DFT results

| Crystal | Symmetry | Theory | Remark | Energy of formation [eV per atom] |
|---|---|---|---|---|
| Co4RhVS8 | R3m | r²SCAN | doubtful: it includes the strain energy of another functional's geometry | -0.53 |
| cubic LiAlC4N4 | P-43m | PET-OMAD-S+D3(BJ) (machine-learned potential) | - | 0.10 |
| CrRu5 | Cmmm | r²SCAN | doubtful: it includes the strain energy of another functional's geometry | 0.18 |
| rhombohedral Y4Pd2ZnGa | R-3m | r2SCAN+rVV10 | - | -0.71 |